First-principles data

r2SCAN meta-GGA gives β-Ga2O3 (C2/m) with Al on 1.67% of the Ga sites (6.3×10²⁰ cm⁻³) (periodic array of neutral dopants, site beside 6 O, at the undoped r2SCAN lattice, site symmetry m, no spin-orbit coupling) (remark: not checked against measurements; another form is close in energy, and other methods may prefer it) a calculated gap between occupied and unoccupied bands of the doped supercell at the sampled k-points of 2.972 eV.
HSE06 on r2SCAN geometries gives Sb-substituted In2O3 (Ia-3, 3.12% of In atoms replaced, dopant density 9.5×10²⁰ cm⁻³) (neutral dopant in a periodic supercell, site coordinated by 6 O, undoped r2SCAN lattice parameters, site symmetry -3, without SOC) (remark: not checked against measurements; another form is close in energy, and other methods may prefer it; its carriers just fill a band of the ordered array, and might be free in a random alloy) a calculated gap between occupied and unoccupied bands of the doped supercell at the sampled k-points of 0.397 eV.
TASK on r2SCAN geometries predicts that the monoclinic β polymorph of Ga2O3 (C2/m) with Ga-site B doping (site fraction 8.33%, dopant density 3.2×10²¹/cm³) (ordered neutral dopants, site CN = 4 (O neighbors), undoped-host lattice (r2SCAN), w/o SOC) (remark: not checked against measurements; other states lie between the host-like edges) has a calculated gap between occupied and unoccupied bands of the doped supercell at the sampled k-points of 4.140 eV.